Computed values

ZrHfSiGeO8 in I-4m2 / MACE-MPA-0+D3(BJ) (machine-learned potential) / Debye temperature from elastic constants: 564.0 K
PdCo3Si4 in R3 / optB88-vdW (remark: doubtful) / mean density of states in a window of roughly ±0.4 eV centred on EF: 0.351 states/eV per atom